{"formula": "Ti2GaN", "sg": "P63/mmc", "xc": "r²SCAN+SOC", "volume per atom [Å³ per atom]": 13}
{"formula": "gallium scandium aluminum nitride (GaScAl2N4)", "sg": "#8", "xc": "HSE06", "volume per atom [Å³ per atom]": 9}
{"formula": "rubidium calcium magnesium fluoride (Rb2CaMgF6)", "sg": "#225", "case": "at a pressure of 4.5 GPa", "xc": "HSE06", "volume per atom [Å³ per atom]": 15}
{"formula": "Hf-Cu-In compound HfCuIn", "sg": "#186", "xc": "r²SCAN", "volume per atom [Å³ per atom]": 19}
{"formula": "Fr2KSbH2F4", "sg": "I4/mmm", "xc": "HSE06", "volume per atom [Å³ per atom]": 22}
{"formula": "ordered MoSi0.5Ge0.5", "sg": "#38", "xc": "LAK", "volume per atom [Å³ per atom]": 15}
{"formula": "HfNbCAl", "sg": "#186", "xc": "LDA", "volume per atom [Å³ per atom]": 15}
{"formula": "Ti-Cr compound TiCr3", "sg": "#71", "xc": "r²SCAN", "volume per atom [Å³ per atom]": 12}